Within HSE06 on r2SCAN geometries, an In atom (bonded to 6 O; 3.46 Å from the defect) at an O vacancy with one H 4.0 Å away (charge -1; as H on metal; the missing O was bonded to 2 In and 2 Zn; the metals nearest to the vacant site are Ga at 1.6 Å, In at 1.6 Å, Zn at 2.1 Å, Ga at 3.2 Å and Zn at 3.4 Å) in amorphous In-Ga-Zn oxide (In:Ga:Zn = 3:1:1) (remark: such values missed their lab check, which had only other elements; a learned potential made the glass; it may ionize in a larger cell; metals trap two of the electrons, and in HSE06 such forms are almost never as stable as charge +1) is found to have a quadrupole coupling C_Q of ¹¹⁵In of -251 MHz.

Within LAK on r2SCAN geometries, an In atom (with a share of the trapped electrons; neighbours O at 2.18, 2.19, 2.24 and 2.33 Å; nearest metal In at 3.14 Å; 2.86 Å from the defect) at interstitial H (charge -1; as a hydroxyl; nearest metals Zn at 2.3 Å, In at 2.5 Å, In at 2.7 Å, In at 2.8 Å and In at 2.9 Å) in non-crystalline In-Zn oxide of metal composition In:Zn = 2:1 (remark: such values missed their lab check, which had only other elements; a learned potential made the glass; it may ionize in a larger cell; metals trap two of the electrons, and in HSE06 such forms are almost never as stable as charge +1) is found to have a quadrupole coupling C_Q of ¹¹⁵In of 295 MHz and a field-gradient asymmetry η of 0.65.

Within HSE06 on r2SCAN geometries, an In atom (neighbours O at 2.08, 2.10, 2.12 and 2.15 Å; H at 1.98 Å; nearest metal Zn at 2.82 Å; 1.98 Å from the defect) at an O vacancy holding one H (charge +1; as H on metal; the missing O was bonded to 2 In, 1 Ga and 1 Zn; nearest metals In at 2.0 Å, In at 2.1 Å, Ga at 2.7 Å, Zn at 2.9 Å and Zn at 3.0 Å) in In-Ga-Zn oxide (amorphous, 3:2:1 metal atomic ratio) (remark: such values missed their lab check, which had only other elements; a learned potential made the glass) is found to have a quadrupole coupling C_Q of ¹¹⁵In of -162 MHz and a field-gradient asymmetry η of 0.56.

An In atom (bonded to 5 O; to 6 O without the defect; 2.55 Å from the defect) at an O vacancy (charge 0; the missing O was bonded to 3 In; nearest metals In at 1.8 Å, In at 2.0 Å, In at 2.6 Å, In at 3.5 Å and In at 3.8 Å) in amorphous In2O3 was studied in r2SCAN (remark: such values missed their lab check, which had only other elements; a learned potential made the glass; the structure isn't a minimum in HSE06), where its quadrupole coupling C_Q of ¹¹⁵In equals 279 MHz and its field-gradient asymmetry η equals 0.72.

An In atom (bonded to 6 O; 2.83 Å from the defect) at interstitial H (charge -1; as H on metal; nearest metals Ga at 1.8 Å, In at 1.9 Å, Ga at 2.6 Å, In at 2.8 Å and Zn at 3.5 Å) in melt-quenched amorphous InGaZnO4 (quench rate 3 K/ps) was studied in LAK on r2SCAN geometries (remark: such values missed their lab check, which had only other elements; a learned potential made the glass; usually not the lowest form at this charge; includes a lasting rearrangement of the glass), where its quadrupole coupling C_Q of ¹¹⁵In equals -291 MHz.

An In atom (bonded to 5 O and 1 H; to 6 O without the defect; 2.34 Å from the defect) at an O vacancy holding one H (charge -1; as H on metal; the missing O was bonded to 4 In; nearest metals In at 2.0 Å, In at 2.3 Å, In at 2.3 Å, In at 2.3 Å and In at 3.6 Å) in non-crystalline In-Ga oxide of metal composition In:Ga = 3:1 was studied in r2SCAN (remark: such values missed their lab check, which had only other elements; a learned potential made the glass; it may ionize in a larger cell; metals trap two of the electrons, and in HSE06 such forms are almost never as stable as charge +1), where its quadrupole coupling C_Q of ¹¹⁵In equals 197 MHz and its field-gradient asymmetry η equals 0.85.

An In atom (bonded to 4 O; to 5 O without the defect; 2.46 Å from the defect) at an O vacancy (charge 0; the missing O was bonded to 2 In, 1 Ga and 1 Zn; nearest metals In at 1.4 Å, Ga at 1.7 Å, In at 2.5 Å, Zn at 2.6 Å and In at 3.5 Å) in In-Ga-Zn oxide (amorphous, 10:1:1 metal atomic ratio) was studied in LAK on r2SCAN geometries (remark: such values missed their lab check, which had only other elements; a learned potential made the glass), where its quadrupole coupling C_Q of ¹¹⁵In equals -195 MHz.

Within HSE06 on r2SCAN geometries, an In atom (bonded to 6 O; 3.97 Å from the defect) at interstitial H (charge -1; as H on metal; nearest metals In at 1.8 Å, In at 2.3 Å, In at 2.5 Å, In at 3.1 Å and In at 3.1 Å) in non-crystalline In-Zn oxide of metal composition In:Zn = 5:1 (remark: such values missed their lab check, which had only other elements; a learned potential made the glass; usually not the lowest form at this charge; includes a lasting rearrangement of the glass) is found to have a quadrupole coupling C_Q of ¹¹⁵In of 327 MHz.

Within LAK on r2SCAN geometries, an In atom (bonded to 5 O; to 6 O without the defect; 2.85 Å from the defect) at an O vacancy holding two H (charge 0; as two H on metals; the missing O was bonded to 3 In and 1 Zn; nearest metals Zn at 1.9 Å, In at 2.1 Å, In at 2.2 Å, In at 2.8 Å and In at 3.0 Å) in non-crystalline In-Zn oxide of metal composition In:Zn = 1:1 (remark: such values missed their lab check, which had only other elements; a learned potential made the glass) is found to have a quadrupole coupling C_Q of ¹¹⁵In of 141 MHz.

Within r2SCAN, an In atom (bonded to 6 O; 3.52 Å from the defect) at an O vacancy with one H 2.5 Å away (charge -1; as H on metal; the missing O was bonded to 3 In; the metals nearest to the vacant site are In at 1.6 Å, In at 1.9 Å, In at 2.2 Å, Ga at 3.2 Å and In at 3.5 Å) in non-crystalline In-Ga oxide of metal composition In:Ga = 1:1 (remark: such values missed their lab check, which had only other elements; a learned potential made the glass; metals trap two of the electrons, and in HSE06 such forms are almost never as stable as charge +1) is found to have a quadrupole coupling C_Q of ¹¹⁵In of -372 MHz and a field-gradient asymmetry η of 0.07.

An In atom (bonded to 5 O at 2.03 to 2.23 Å) in non-crystalline In-Ga oxide of metal composition In:Ga = 1:2 (pristine structure from quench run 7) was studied in LAK on r2SCAN geometries (remark: such values missed their lab check, which had only other elements; a learned potential made the glass), where its quadrupole coupling C_Q of ¹¹⁵In equals -287 MHz.

An In atom (bonded to 5 O at 2.03 to 2.28 Å) in non-crystalline In-Ga oxide of metal composition In:Ga = 2:1 (pristine structure from quench run 4) was studied in LAK on r2SCAN geometries (remark: such values missed their lab check, which had only other elements; a learned potential made the glass), where its quadrupole coupling C_Q of ¹¹⁵In equals -202 MHz.

An In atom (bonded to 5 O; 2.89 Å from the defect) at an O vacancy (charge +2; the missing O was bonded to 2 In, 1 Ga and 1 Zn; nearest metals In at 2.3 Å, Zn at 2.3 Å, In at 2.9 Å, Ga at 2.9 Å and Ga at 3.4 Å) in In-Ga-Zn oxide (amorphous, 2:3:1 metal atomic ratio) was studied in r2SCAN (remark: such values missed their lab check, which had only other elements; a learned potential made the glass), where its quadrupole coupling C_Q of ¹¹⁵In equals 191 MHz and its field-gradient asymmetry η equals 0.66.

An In atom (with a share of the trapped electrons; neighbours O at 2.11, 2.16, 2.36, 2.38 and 2.50 Å; nearest metal In at 2.90 Å; 2.1 Å from the defect) at an O vacancy (charge 0; the missing O was bonded to 3 In; nearest metals In at 1.7 Å, In at 2.1 Å, In at 2.5 Å, In at 3.1 Å and In at 3.1 Å) in In-Ga-Zn oxide (amorphous, 4:1:1 metal atomic ratio) was studied in HSE06 on r2SCAN geometries (remark: such values missed their lab check, which had only other elements; a learned potential made the glass; it may ionize in a larger cell), where its quadrupole coupling C_Q of ¹¹⁵In equals 241 MHz and its field-gradient asymmetry η equals 0.66.

Within r2SCAN, an In atom (bonded to 5 O; to 6 O without the defect; 2.33 Å from the defect) at an O vacancy (charge +2; the missing O was bonded to 3 In; nearest metals In at 2.1 Å, In at 2.3 Å, In at 2.4 Å, In at 3.0 Å and In at 3.2 Å) in In-Ga-Zn oxide (amorphous, 5:1:6 metal atomic ratio) (remark: such values missed their lab check, which had only other elements; a learned potential made the glass) is found to have a quadrupole coupling C_Q of ¹¹⁵In of -242 MHz and a field-gradient asymmetry η of 0.40.

An In atom (bonded to 6 O; 3.99 Å from the defect) at an O vacancy holding one H (charge +1; as H on metal; the missing O was bonded to 4 Zn; nearest metals Zn at 1.8 Å, Zn at 1.8 Å, Zn at 2.0 Å, Zn at 2.4 Å and Zn at 3.1 Å) in non-crystalline In-Zn oxide of metal composition In:Zn = 1:2 was studied in HSE06 on r2SCAN geometries (remark: such values missed their lab check, which had only other elements; a learned potential made the glass), where its quadrupole coupling C_Q of ¹¹⁵In equals 181 MHz.